Ga2O3 (01-12) (R-3c)/ZnGeN2 (010) (Pna21) junction
functional: r2SCAN+rVV10 with HSE06 band edges
valence-band offset (film minus the substrate): -1.59 eV
conduction-band offset (film minus the substrate): -0.22 eV

BaZrN2 (001) (P4/nmm)/GaGeTe (0001) (R-3m) junction
functional: r2SCAN+rVV10 with HSE06 band edges
valence-band offset (film minus the substrate): 0.23 eV
conduction-band offset (film minus the substrate): 1.41 eV

P-4m2 InGaSb2(112) [zincblende (110)] on Ima2 Sr2In2O5(100)
functional: r2SCAN+rVV10 with HSE06 band edges
valence-band offset (film minus the substrate): 0.92 eV
conduction-band offset (film minus the substrate): -1.27 eV

RuGa2 (111) (Fddd)/CaCrO4 (101) (I41/amd) junction
functional: r2SCAN+rVV10 with HSE06 band edges
valence-band offset (film minus the substrate): 3.60 eV
conduction-band offset (film minus the substrate): 0.63 eV

NaCl (110) (Fm-3m)/BaGeF6 (11-20) (R-3m) junction
functional: r2SCAN+rVV10 with HSE06 band edges
valence-band offset (film minus the substrate): 2.90 eV
conduction-band offset (film minus the substrate): 1.03 eV

OsAs2 (010) (Pnnm)/CaNb2O6 (010) (Pbcn) junction
functional: r2SCAN+rVV10 with HSE06 band edges
valence-band offset (film minus the substrate): 3.17 eV
conduction-band offset (film minus the substrate): -0.86 eV

GeSb2Te4 (0001) (R-3m)/AlP (110) (F-43m) junction
functional: r2SCAN+rVV10 with HSE06 band edges
valence-band offset (film minus the substrate): 0.97 eV

AlGaAs2 (112) (P-4m2) [zincblende (110)]/InGaAs2 (112) (P-4m2) [zincblende (110)] junction, coincidence cell 2
functional: r2SCAN+rVV10 with dielectric-dependent hybrid r2SCAN band edges
remark: not checked against measurements
valence-band offset (film minus the substrate): -0.45 eV
conduction-band offset (film minus the substrate): 0.82 eV

LaAlO3 (10-14) (R-3c)/AlP (110) (F-43m) junction
functional: r2SCAN+rVV10 with HSE06 band edges
valence-band offset (film minus the substrate): -3.17 eV
conduction-band offset (film minus the substrate): -0.19 eV

Pnma BaSi2O5(100) on Pnnm InS(010)
functional: r2SCAN+rVV10 with HSE06 band edges
valence-band offset (film minus the substrate): 0.26 eV
conduction-band offset (film minus the substrate): 5.05 eV

GaN (110) (F-43m)/LaAlO3 (10-14) (R-3c) junction
functional: r2SCAN+rVV10 with HSE06 band edges
valence-band offset (film minus the substrate): 1.80 eV
conduction-band offset (film minus the substrate): -0.44 eV

Mg4Ta2O9 (0001) (P-3c1)/Ga2O3 (0001) (R-3c) junction
functional: r2SCAN+rVV10 with HSE06 band edges
valence-band offset (film minus the substrate): -0.64 eV
conduction-band offset (film minus the substrate): 0.62 eV